Simulation summary

[LDA on r2SCAN+rVV10 geometries] a free-standing (111) film of 6 cation layers cut from polar orthorhombic (Pca21) ZrO2, polar axis c, 1×2 cell, with 2 × (OH⁻ added on the positive face and H⁺ added on the negative face), doped with 2 La for Zr and 1 O vacancy per 92 Å² cell, dopants in the outermost cation layer at the polarization's negative face (remark: not checked against measurements; includes a lasting rearrangement of the host): dopant solution energy (source: hexagonal La2O3, sink: monoclinic ZrO2) = -1.063 eV per La
[one-shot HSE06 on r2SCAN+rVV10 orbitals and geometries] Pca2_1 HfO2 (010) slab in vacuum (6 cation layers), polar axis c, 2×1 cell, bare, doped with 2 La for Hf and 1 O vacancy per 53 Å² cell, dopants in the outermost cation layer at the face with the higher vacuum level before doping (remark: not checked against measurements; includes a lasting rearrangement of the host): dopant solution energy (source: hexagonal La2O3, sink: monoclinic HfO2) = -0.681 eV per La
[LDA on r2SCAN+rVV10 geometries] T-phase (P42/nmc) Hf0.5Zr0.5O2 (101) film with 6 layers of metal ions and vacuum on both sides, indexed on a 3.6 × 3.6 × 5.2 Å cell, Hf and Zr in alternate planes, with 2 H2O taken up on each face, doped with 1 La for Hf and 1 interstitial H per 45 Å² cell, dopants in the outermost cation layer at the face with the higher vacuum level before doping (remark: not checked against measurements): solution energy with chemical potentials set by H2O, hexagonal La2O3 and monoclinic HfO2 = -1.747 eV per La